Computed values

crystal & space group & method & result \\
\hline
HfNbCu2Si4 & P4mm, No. 99 & DFT (r2SCAN) & mean Bader charge (Hf) 1.49 e; mean Bader charge (Nb) 1.02 e; mean Bader charge (Cu) -0.24 e; mean Bader charge (Si) -0.51 e \\
RbMnAs & P4/nmm, No. 129 & r²SCAN+rVV10 & nearest neighbours (Mn–As) 2.60 Å; nearest neighbours (Rb–As) 3.44 Å \\
Y3In2Al & Cmmm, No. 65 & DFT (r2SCAN) & nearest neighbours (Y–Al) 3.14 Å; nearest neighbours (Y–In) 3.22 Å \\
Hg2SnBr2 & R-3m & r²SCAN+rVV10 shifted to the HSE06 gap & refractive index at 589 nm (across c) 3.22; refractive index at 589 nm (along c) 3.41 \\
SrMgPt & P4/nmm, No. 129 & DFT (r2SCAN) & mean Bader basin volume (Sr) 21.1 Å³; mean Bader basin volume (Mg) 7.0 Å³; mean Bader basin volume (Pt) 45.4 Å³ \\
RbNiRhS3 & P21/m, No. 11 & hybrid DFT (HSE06) & calculated least direct gap 2.07 eV \\
Ti3Nb3Al2 & Pmmm, No. 47 & DFT (r2SCAN) & mean Bader basin volume (Ti) 12.4 Å³; mean Bader basin volume (Nb) 20.3 Å³; mean Bader basin volume (Al) 18.8 Å³ \\
(BrF4)(AsF6) & P-1, No. 2 & r²SCAN+rVV10 & electrons per atom (filled shells, F 2p) 5.4; band centre from the valence band top (filled shells, F 2p) -2.25 eV \\